Simulation summary

unmodified aluminum (111), ordered monolayer of the alcohol C10H5F17O (R-OH → RO* + ½ H2, R = 1H,1H,2H,2H-perfluorodecyl)
functional: rev-vdW-DF2
remark: not checked against measurements; a thicker slab binds a little more weakly; a small difference, which magnifies errors
reaction energy per additional molecule as coverage goes from 2.42 to 2.90 nm⁻² (negative if favourable): -1.2 eV
reaction energy per additional molecule as coverage goes from 2.90 to 3.63 nm⁻² (negative if favourable): -1.6 eV